1. rhombohedral Ag3Mn3S8Ti (R-3m): DFT-r2SCAN magnetic moment 0.8 Bohr magnetons per atom
2. tetragonal Cs5CuO2Se (P4/mmm): r2SCAN+rVV10 calculated electronic band gap 0.9 eV
3. tetragonal CaMg4Si2 (P42/mnm): DFT-r2SCAN Ca 3d partial density of states at the Fermi level per eV per Ca atom 0.44, Si 3p partial density of states at the Fermi level per eV per Si atom 0.24
4. tetragonal O5Tl4W (I4/m): DFT-HSE06 calculated direct band gap 2.79 eV, calculated Eg (with SOC) 2.39 eV, calculated lowest direct bandgap including spin-orbit interaction 2.63 eV
5. Rb3Tl3ZnF8 (R-3m): DFT-r2SCAN ⟨q_Bader⟩(Rb) 0.89 e, ⟨q_Bader⟩(Tl) 0.83 e, ⟨q_Bader⟩(Zn) 1.49 e, ⟨q_Bader⟩(F) -0.83 e
6. ScZr2Al (Cmcm): DFT-r2SCAN density of states at the Fermi level 1.04 per eV per atom
7. tetragonal Ge3Nb4W (I4/mcm): DFT-r2SCAN density of states at the Fermi energy including spin-orbit interaction 0.57 per eV per atom
8. hexagonal Cu3Mg2P (P63/mmc): DFT-r2SCAN formation energy from the elements -0.3 eV/atom
9. monoclinic Ga3La2Rh2 (C2/m): DFT-r2SCAN density of states at the Fermi level 0.61 per eV per atom
10. Mg3PdSn (Pmma): DFT-r2SCAN position of the reflectivity dip 740 nm, R_min at the reflectivity dip 66 %
11. Ti3Ni2Pt (P2/m): DFT-r2SCAN Ti 3d partial density of states at the Fermi level per eV per Ti atom 1.04, Ni 3d partial density of states at the Fermi level per eV per Ni atom 0.51, Pt 5d partial density of states at the Fermi level per eV per Pt atom 0.17
12. cubic Ag2GdYb (Fm-3m): DFT-r2SCAN spectral reflectance R(λ) at 450 nm 49 %, spectral reflectance R(λ) at 550 nm 42 %, spectral reflectance R(λ) at 633 nm 60 %, spectral reflectance R(λ) at 650 nm 63 %
13. Sr2Ni2Ir (Immm): DFT-r2SCAN ⟨q_Bader⟩(Sr) 1.27 e, ⟨q_Bader⟩(Ni) -0.59 e, ⟨q_Bader⟩(Ir) -1.37 e
14. orthorhombic BaLaMnO4 (Pnma): r2SCAN+U electron DOS mass mde 17 m_0, conduction-band effective DOS at 300 K 1.8e+21 cm^-3, ΔE to next CB (same spin) 0.00 eV, effective mass of holes 8.1 m_0, m*_DOS,h 9.4 m_0, VB effective density of states at 300 K 7.2e+20 cm^-3
15. orthorhombic Br4Cs3I3Pb2 (Immm): r2SCAN+rVV10 Cs 5p PDOS per atom integrated over occupied states 6.0, cesium 5p band centre (filled states only, valence band top at zero) -8.10 eV, Pb 6s PDOS per atom integrated over occupied states 2.0, lead 6s band centre (filled states only, valence band top at zero) -7.03 eV, Pb 6p PDOS per atom integrated over occupied states 1.5, I 5p PDOS per atom integrated over occupied states 5.5
16. monoclinic C11H18F3NO3 (P21/m): DFT-HSE06 calculated direct band gap 5.54 eV, calculated Eg (with SOC) 5.54 eV